{"compound": "Au3Ba4Ge", "space_group": "Pmm2", "method": "r²SCAN", "first-neighbor distance r(Au–Ge) [Å]": 2.82, "distance between nearest gold atoms [Å]": 2.97, "first-neighbor distance r(Ba–Au) [Å]": 3.34, "first-neighbor distance r(Ba–Ge) [Å]": 3.34}
{"compound": "Ba2SbSe5Zn", "space_group": "Cmc2_1", "method": "r2SCAN+rVV10", "first-neighbor distance r(Zn–Se) [Å]": 2.38, "first-neighbor distance r(Sb–Se) [Å]": 2.66, "first-neighbor distance r(Ba–Se) [Å]": 3.17}
{"compound": "Al4CoRh2", "space_group": "P4/mmm", "method": "r²SCAN", "first-neighbor distance r(Rh–Al) [Å]": 2.52, "first-neighbor distance r(Co–Al) [Å]": 2.53}
{"compound": "Ir3PtCu2B3", "space_group": "Amm2", "method": "r²SCAN", "first-neighbor distance r(Ir–B) [Å]": 2.10, "first-neighbor distance r(Pt–B) [Å]": 2.24, "distance between nearest copper atoms [Å]": 2.44}
{"compound": "InRh4Ti3", "space_group": "Pmma", "method": "r²SCAN", "first-neighbor distance r(Ti–Rh) [Å]": 2.61, "first-neighbor distance r(Rh–In) [Å]": 2.74}
{"compound": "GeZr2", "space_group": "Pnma", "method": "r²SCAN", "first-neighbor distance r(Zr–Ge) [Å]": 2.75}
{"compound": "CaPt10Sr", "space_group": "Pmmm", "method": "r²SCAN", "distance between nearest platinum atoms [Å]": 2.66, "first-neighbor distance r(Ca–Pt) [Å]": 3.08, "first-neighbor distance r(Sr–Pt) [Å]": 3.14}
{"compound": "Mn4Ni15Si", "space_group": "P4/mmm", "method": "r²SCAN", "distance between nearest nickel atoms [Å]": 2.43, "first-neighbor distance r(Ni–Si) [Å]": 2.43, "first-neighbor distance r(Mn–Ni) [Å]": 2.50}
{"compound": "Ag6Mg5Y", "space_group": "P2/m", "method": "r²SCAN", "first-neighbor distance r(Mg–Ag) [Å]": 2.80, "first-neighbor distance r(Y–Ag) [Å]": 2.98}
{"compound": "SbTeY", "space_group": "I4/mmm", "method": "r2SCAN+rVV10", "distance between nearest antimony atoms [Å]": 3.00, "first-neighbor distance r(Y–Te) [Å]": 3.14}
{"compound": "CoMg2Sc3", "space_group": "Cmmm", "method": "r²SCAN", "first-neighbor distance r(Sc–Co) [Å]": 2.50, "distance between nearest magnesium atoms [Å]": 2.99}
{"compound": "CoIn3La3Si2", "space_group": "P-62m", "method": "r²SCAN", "first-neighbor distance r(Co–In) [Å]": 2.85, "first-neighbor distance r(In–Si) [Å]": 2.92, "first-neighbor distance r(La–Co) [Å]": 3.00}